Simulation summary

2×2 Ga adatom structure of clean GaN(0001), reaction CH4(g) → CH3* + H* (dissociative adsorption; CH3 goes to the Ga rest atom and H to the Ga adatom) at an adatom and the nearest rest atom (bare Ga and bare Ga), 1.05 nm² supercell; r²SCAN+rVV10; transition-state interatomic distance of the C–Ga bond made in the reaction 2.11 Å; transition-state interatomic distance of the H–Ga bond made in the reaction 2.05 Å; R(C-H) in the transition-state geometry, bond broken 1.52 Å; minimum possible magnitude of the imaginary frequency at the saddle point 1239 cm^-1